DFT results

When Th3Ni4Si4 in Immm is calculated with r²SCAN, the volume is 17.7 Å³/atom.
When ZnSn2 in Fm-3m is calculated with r²SCAN, the DOS at EF with SOC is 0.31 per eV per atom.
We ran r²SCAN on Sr2MgAu3Sn4 in P-4m2 and found that its color coordinate L* is 75, its a* value is 1, its b* (CIELAB color) is 0.00 and its metric chroma C*ab is 1.
When CsMn(SCN)3 in P2_1/c is calculated with r²SCAN, the electron effective mass is 27.00 m0.
We ran r²SCAN on LaPtGa2Al in Imm2 and found that its C11 is 153 GPa, its C12 is 50.4 GPa, its C13 is 75.4 GPa, its C22 is 161 GPa, its C23 is 82.3 GPa and its C33 is 160 GPa.
We ran r²SCAN+rVV10 on KTaI3Cl3 in R3m and found that its principal component of the electric field gradient at the chlorine site is 8.34 ×10²¹ V/m², its EFG asymmetry (Cl) is 0.36, its modulus of the chlorine nuclear quadrupole coupling e²Qq/h is 16.5 MHz and its highest nuclear quadrupole resonance frequency of chlorine is 8.41 MHz.
When C10H8Cl2MnN2 in Pban is calculated with r²SCAN+rVV10, the energy above the hull (EAH) is 186 meV per atom, the E_coh is 5.07 eV per atom and the ρ is 1.88 g/cm³.
When La2PdSb2 in P6_3mc is calculated with r²SCAN+rVV10, the principal component of the electric field gradient at the palladium site is 11.6 ×10²¹ V/m², the EFG asymmetry (Pd) is 0.00, the modulus of the palladium nuclear quadrupole coupling e²Qq/h is 185 MHz and the highest nuclear quadrupole resonance frequency of palladium is 55.5 MHz.
We ran r²SCAN on VCoIr6 in P4/mmm and found that its theoretical energy gap is 0.00 eV.
We ran r²SCAN+rVV10 shifted to the HSE06 gap on CdC12N2H10Br2 in P-1 and found that its zero-frequency electronic refractive index is 1.95, its high-frequency relative permittivity is 3.81, its refractive index n (λ = 589 nm) is 2.07, its static electronic birefringence is 0.552, its refractive-index anisotropy at 589 nm is 0.741 and its Abbe no. is 8.9.
We ran r²SCAN on NbRu2Pt in P4/mmm and found that its interband ε2 averaged over 800–2500 nm is 40.
We ran r²SCAN on CsNaLiH3 in Cmcm and found that its ΔHf is -0.31 eV per atom.